DFT results

TiPtSi (F-43m), +1% biaxial strain in the (001) plane | HSE06 | calculated band gap Eg: 1.53 eV
InAlGa2O6 (Cm) | GW (G₀W₀@HSE06) | calculated band gap Eg: 5.00 eV